| formula | symmetry | method | remark | energy relative to the composition-weighted average of BaMgSi and BaMgGe in their Pnma forms [meV atom⁻¹] |
|---|---|---|---|---|
| monoclinic Mg4Ba4SiGe3 | Pm, monoclinic | HSE06 | doubtful: it includes the strain energy of another functional's geometry | -0.033 |